Calculated properties

Crystal; System; Theory; Remark; Result
amorphous SiO2 with 4.1 OH per nm²; "reaction O-[C3H9Si]* + GaCl3 → O-GaCl2* + [C3H9Si]Cl at a full inhibitor layer of (dimethylamino)trimethylsilane (bound by SiMe3(NMe2) + H* → SiC3H9* + C2H7N; 2.8 per nm²), less one molecule per cell,, 1.45 nm² cell, gas at 10 Pa"; transition-state theory on r2SCAN+rVV10; "not checked against measurements; one patch of a glass that a learned potential made; the slab has a lower form; with estimated vibrations"; "log10(A / s⁻¹) for the reaction from the adsorbed state at 250 °C 13.1; log10 of the forward rate constant from the adsorbed state (s⁻¹) at 250 °C -2.6"
clean Cu(111); "dimethylbis(methylcyclopentadienyl)hafnium adsorbed on a full inhibitor layer of aniline (bound by aniline → C6H6N* + ½ H2; 5.4 per nm²), lateral cell area: 1.48 nm²"; transition-state theory on optB88-vdW//r2SCAN+rVV10; "not checked against measurements; with estimated vibrations"; "log10(k_des/s⁻¹) for molecular desorption at 150 °C 11.5; log10(k_des/s⁻¹) for molecular desorption at 250 °C 12.8"
non-crystalline Si3N4 with 4.3 surface NH2 and 4.3 surface NH per square nanometer; "reaction N-H* + Ru(tmm)(CO)3 → N-Ru(CO)3(tmm·H)* (Ru(tmm)(CO)3 = tricarbonyl(trimethylenemethane)ruthenium) at a full inhibitor layer of phenol (bound by phenol → C6H5O* + H*; 1.7 per nm²), less one molecule per cell,, lateral cell area: 1.16 nm²"; rev-vdW-DF2//r2SCAN+rVV10; "not checked against measurements; its edge-sharing tetrahedra may be unusually reactive; one patch of a glass that a learned potential made; the slab has a lower form"; final-state energy with products adsorbed, relative to reactants at infinite separation -0.24 eV
bare Ru(0001); "reaction [C7H5O2]* + Ru(tmm)(CO)3 → [C7H5O2]Ru(tmm)(CO)2* + CO (Ru(tmm)(CO)3 = tricarbonyl(trimethylenemethane)ruthenium) at a full inhibitor layer of benzoic acid (bound by PhCOOH → C7H5O2* + ½ H2; 1.9 per nm²), 1.57 nm² cell"; r2SCAN+rVV10; an unconfirmed saddle; "Bader charge on the reacting O atom in the transition state -1.17 e; Bader charge on the reacting Ru atom in the transition state 0.86 e; Bader charge on the reacting C atom in the transition state 1.15 e"